[B2GP-PLYP-D3(BJ)//ωB97X-D3(BJ)] Cl-atom loss on electron ionization of gaseous AlClBr (products: AlBr⁺ + Cl + 2 e⁻) (remark: not checked against measurements): thermochemical reaction threshold ΔE(0 K) = 11.96 eV
[PBEsol ΔSCF on r²SCAN+rVV10 geometries] (2×2)-O/Ru(0001) (0.25 ML, hcp hollow), C atom (in C5H5; bonded to H and 2 C, and to Ru of the surface; C-C 1.43 to 1.47 Å, C-surface Ru 2.24 Å; one of 3 alike) of the adsorbed product of the step RuCp2 → Ru(C5H5)* + C5H5*, adsorption density 0.99 nm⁻² (remark: its lab check passed, but had no case like this; the product may have lower forms): Fermi-referenced C 1s XPS binding energy calibrated to a single measured peak = 284.09 eV
[B2GP-PLYP-D3(BJ)//ωB97X-D3(BJ)] gas-phase dissociative ionization e⁻ + AlMe2(OiPr) → AlMe2⁺ + OiPr + 2 e⁻ (remark: not checked against measurements): thermochemical reaction threshold ΔE(0 K) = 11.21 eV
[HSE06 on r²SCAN geometries (VASP)] Ge in Fd-3m, silicon on a germanium site at a coherent twin boundary (CTB) on (111), q = 0, with respect to the same defect in the bulk (remark: not checked against measurements): site energy at 1.2 Å from the fault center (hexagonal stacking) = 0.010 eV, site energy ΔE in a cubic (ABC) stacking environment, 2.1 Å from the central plane of the planar defect = -0.005 eV
[transition-state theory on r²SCAN+rVV10] NH2/NH-terminated β-Si3N4(0001) (6.0 NH2 nm⁻², 6.0 NH nm⁻²), reaction N-H* + N-SiCl3* → (N)2SiCl2* + HCl (later ligand exchange; following N-H* + SiCl4 → N-SiCl3* + HCl; the grafted Si is bonded to one NH of the surface), 1.50 nm² supercell (remark: this method missed its lab check on barriers): log₁₀ of the first-order rate constant for barrier crossing at 100 °C, in s⁻¹ = -13.4, log₁₀ of the first-order rate constant for barrier crossing at 200 °C, in s⁻¹ = -8.1, log₁₀ of the first-order rate constant for barrier crossing at 300 °C, in s⁻¹ = -4.6, log₁₀ of the first-order rate constant for barrier crossing at 400 °C, in s⁻¹ = -2.2
[r2SCAN] non-crystalline W36Si14N50, without spin polarization (remark: not checked against measurements; a learned potential made the glass; rough, from one cell): bulk modulus = 210 GPa
[r2SCAN] baddeleyite-type HfO2, N_{O} center, O site with 3 Hf ligands, mean bond length 2.08 Å, net spin moment 1 μB when the charge is +4 and 0 μB when it is +3, metastable geometry at charge +3 (remark: it has rearranged away from the named sites; one charge is never the lowest (negative U); this method missed its lab check): ε(+4/+3) − Ev = 0.84 eV, Ec − ε(+4/+3) = 3.74 eV
[r2SCAN] sapphire (Al2O3), P_{O} center, in the q = -1 charge state (remark: such values missed their lab check, which had only other elements): average change in aluminum 2p binding energy from its perfect-crystal value for 2 atoms 2.1 Å from the defect center (initial-state approximation) = -1.21 eV, average change in aluminum 2p binding energy from its perfect-crystal value for 2 atoms 2.2 Å from the defect center (initial-state approximation) = -1.08 eV